At the DFT (PBEsol) level, Y2LuO4Cl (space group P4/mmm, No. 123) shows an average electron effective mass of 0.51 m0. At the DFT (PBE) level, InOH (space group Fddd, No. 70) shows an average electron effective mass of 0.50 m0. According to DFT (PBEsol), Sn2PbBaO6 (space group Pmm2, No. 25) has an average electron effective mass of 0.23 m0. According to r2SCAN+D3(BJ)-ATM, MgS (space group P63mc) has an average electron effective mass of 0.28 m0.